First-principles data

- monoclinic LaSe2 (P2_1/c): r2SCAN+rVV10 effective mass of electrons 0.41 mₑ
- orthorhombic PaCuKS3 (Cmcm): r2SCAN shifted to the HSE06 gap RI (long-wavelength limit) 2.27, ε_inf 5.16, refractive index at 589 nm 2.47, double refraction at long wavelengths 0.246, optical birefringence at 589 nm 0.406, direct absorption edge (α = 1 μm⁻¹) 2.16 eV
- rhombohedral In2CeCsCl6 (R3): r2SCAN+U main component V_zz of the EFG tensor at Cs 5.46 ×10²¹ V/m², asymmetry parameter of the electric field gradient at Cs 0.00, Cs quadrupolar coupling magnitude 0.453 MHz, max. NQR freq. (Cs) 0.097 MHz
- tetragonal Al3Zn5Ca2 (P-4m2): r2SCAN Ca 3d PDOS at E_F (states/eV/Ca atom) 0.52, Zn 3d PDOS at E_F (states/eV/Zn atom) 0.010, Al 3p PDOS at E_F (states/eV/Al atom) 0.39
- triclinic C19H13BrOS (P-1): r2SCAN+rVV10 cell volume per atom 10.2 Å3/atom
- monoclinic UNiRbS4 (P2_1/m): r2SCAN DOS at E_F 0.23 per eV per atom
- monoclinic Sn3Pb2CaSe6 (C2/m): r2SCAN+rVV10 main component V_zz of the EFG tensor at Ca -0.59 ×10²¹ V/m², asymmetry parameter of the electric field gradient at Ca 0.33, Ca quadrupolar coupling magnitude 0.587 MHz, max. NQR freq. (Ca) 0.124 MHz, main component V_zz of the EFG tensor at Pb 3.58 ×10²¹ V/m², asymmetry parameter of the electric field gradient at Pb 0.29
- orthorhombic Al3Ni4Y2 (Cmce): r2SCAN Y 4d PDOS at E_F (states/eV/Y atom) 0.62, Ni 3d PDOS at E_F (states/eV/Ni atom) 0.46, Al 3p PDOS at E_F (states/eV/Al atom) 0.41
- triclinic C14H12O5S (P-1): r2SCAN+rVV10 hole effective mass at 4° from [110] 12 mₑ, hole effective mass at 7° from [1−10] 46 mₑ
- Ti3SnC (Cmcm): r2SCAN main component V_zz of the EFG tensor at Sn 20.4 ×10²¹ V/m², asymmetry parameter of the electric field gradient at Sn 0.44, main component V_zz of the EFG tensor at C 0.35 ×10²¹ V/m², asymmetry parameter of the electric field gradient at C 0.12
- orthorhombic Ag5PdLa6 (Cmmm): r2SCAN hyperbolic bandwidth 0.00 eV, average interband contribution to Im(ε) in the 800–2500 nm range 22
- triclinic C22H28I4N4O2PtS2 (P-1): r2SCAN+rVV10 calculated E_g 1.74 eV
- rhombohedral HoKS2 (R-3m): r2SCAN+rVV10 shifted to the HSE06 gap RI (long-wavelength limit) 2.15, ε_inf 4.62, refractive index at 589 nm 2.24, double refraction at long wavelengths 0.098, optical birefringence at 589 nm 0.123, Abbe number 17
- TbPtSn (P-62m): r2SCAN electron occupation of the 5p subshell per tin atom 2.9, barycentre of the filled part of the Sn 5p band referenced to the Fermi energy -3.28 eV
- triclinic C20H16 (P-1): r2SCAN r2SCAN gap without SOC 3.04 eV
- SrCa2LaAg4 (R-3m): r2SCAN minimum La–Ag interatomic distance 3.19 Å, minimum Ca–Ag interatomic distance 3.21 Å, minimum Sr–Ag interatomic distance 3.29 Å